hexagonal Cu1 Ga1 Mn1 in #189 by r2SCAN+rVV10 -> N(E) within ~0.2 eV of EF 0.467 states/eV per atom, spin polarisation of the electronic states near the Fermi level -35.93 %, max. atomic spin moment ms 3.776 Bohr magnetons
(010)-oriented monoclinic ordered Mg₀.₇₅Zn₀.₂₅O surface in #8, film 8.2 angstroms in thickness by DFT (r2SCAN) -> ionisation energy 5.72 eV
TiAu9 in C2/m, (010) surface, 8.0 Å film by hybrid DFT (HSE06) -> E_vac − EF 4.85 eV
orthorhombic Ga3 Sr2 in #63 by hybrid DFT (HSE06) -> ΔHf -0.48 eV/atom
tetragonal Po3 Ra1 in #127 by DFT (PBEsol) -> bulk modulus B0 32 GPa
ScZr4In5 in P4/mmm, neutral C interstitial, 40-atom cell, from the pure elements by DFT (r2SCAN) (remark: doubtful) -> E_form 0.14 eV
orthorhombic Cu1 Fe1 Sb2 Te2 in #26 by LDA (VWN) (remark: not the ground state) -> magnetic moment per atom 0.41 Bohr magnetons per atom
(001)-oriented orthorhombic Ir5 Rh4 surface in #71, film 17.1 angstroms in thickness by hybrid DFT (HSE06) -> N(E) within ~0.2 eV of EF 0.840 states/eV per atom
rhombohedral zinc telluride (ZnTe) in #166, neutral Zn vacancy (VZn), supercell size: 28 atoms by DD-r2SCANH (remark: doubtful) -> net μ_spin per cell 2 Bohr magnetons
monoclinic Ag1 Cu2 O4 in #15, N substitutional on O (NO), 1 out of 16 by hybrid DFT (HSE06) -> N(E) within ~0.4 eV of EF 0.193 states/eV per atom
monoclinic Se10 Ta4 W1 in #8, isolated sheet, layer count 2 by r2SCAN+D3(BJ) -> computed bandgap energy 0.00 eV
(112̄0)-oriented rhombohedral ordered In₀.₂Ga₀.₈P₀.₄Sb₀.₆ surface in #160, film 4.2 angstroms in thickness by DFT (r2SCAN) -> γ_surf 0.45 J m⁻²
PdNiIn2Bi in P3m1, neutral Ni interstitial, 30-atom cell, from the pure elements by hybrid DFT (HSE06) (remark: doubtful: it includes the strain energy of another functional's geometry) -> E_form 0.41 eV
cubic Ba2 O6 Sn1 Ti1 in #225, neutral Ti self-interstitial (Tiᵢ), supercell size: 40 atoms by hybrid DFT (HSE06) -> computed widest DOS gap near the Fermi level EF 1.764 eV, computed ε(lowest unoccupied) − ε(highest occupied) 1.462 eV, net μ_spin per cell 2 Bohr magnetons, max. atomic spin moment ms 0.778 Bohr magnetons
MgCN2 in R-3m, (10-10) surface, 4.7 Å film by DFT (r2SCAN) -> ionisation energy 3.87 eV
(100)-oriented orthorhombic C1 Ta2 Zr1 surface in #65, film 7.2 angstroms in thickness by PBEsol+SOC -> N(E) within ~0.2 eV of EF 0.994 states/eV per atom
Mg2Ni3In in P63/mmc by OFR2 -> N(E) within ~0.4 eV of EF 0.685 states/eV per atom
HfTi3As2P2 in P3m1 by HSEsol -> computed bandgap energy 0.00 eV
(110)-oriented tetragonal Au5 Bi4 Cu1 surface in #79, film 6.1 angstroms in thickness by MACE-MPA-0 (machine-learned potential) -> γ_surf 0.34 J m⁻²
(110)-oriented orthorhombic Al1 C1 Y1 surface in #63, film 13.0 angstroms in thickness by r2SCAN+SOC -> E_vac − EF 3.22 eV
tetragonal In3 Os1 in #136 by DFT (r2SCAN) -> median of the energy distribution of optical transitions 3.147 eV
orthorhombic Ag1 Ba2 Zn3 in #69, Li substitutional on Ag (LiAg), 1 out of 4 by DFT (LDA) (remark: doubtful: it includes the strain energy of another functional's geometry) -> ΔE_sub 0.61 eV
tetragonal Ag1 Pt2 Sc1 in #139, Ta substitutional on Sc (TaSc), 1 out of 8 by hybrid DFT (HSE06) -> ΔE_sub 1.45 eV
cubic Ir1 Rh1 Y2 in #225, Pt substitutional on Ir (PtIr), 1 out of 8 by r2SCAN+SOC -> ΔE_sub -0.77 eV
tetragonal Ag1 Ni2 Zr2 in #127 by hybrid DFT (HSE06) -> N(E) within ~0.2 eV of EF 0.573 states/eV per atom
orthorhombic Au5 Cr1 in #65, Mo substitutional on Cr (MoCr), 1 out of 4 by DFT (LDA) -> N(E) within ~0.4 eV of EF 0.608 states/eV per atom, spin polarisation of the electronic states near the Fermi level 0.47 %, net μ_spin per cell 2.949 Bohr magnetons, max. atomic spin moment ms 3.611 Bohr magnetons
trigonal Ag7 Pd2 in #162, Mg substitutional on Ag (MgAg) (next to 10 Ag and 2 Pd), 1 out of 21 by SG4 -> ΔE_sub -0.75 eV
(100)-oriented tetragonal Co3 Mn4 Ni1 surface in #139, film 6.0 angstroms in thickness by DFT (r2SCAN) -> E_vac − EF 4.40 eV
(100)-oriented tetragonal Ge1 La1 Ni1 surface in #129, film 6.3 angstroms in thickness by DFT (PBEsol) -> E_vac − EF 2.77 eV
orthorhombic Ga8 Mg2 Ni1 in #65, Al substitutional on Ga (AlGa) (site 2 of 3), 1 out of 24 by HISS -> N(E) within ~0.4 eV of EF 0.287 states/eV per atom
orthorhombic Cr1 Mo1 O8 Sr4 in #65 by DFT (PBEsol) (remark: doubtful) -> speed of sound (shear waves, polycrystal) 3.534 km/s, θD^el 495.8 K
(101̄0)-oriented rhombohedral Sc2 Si1 Te1 surface in #166, film 3.4 angstroms in thickness by DFT (LDA) (remark: doubtful: it includes the strain energy of another functional's geometry) -> γ_surf 1.45 J m⁻²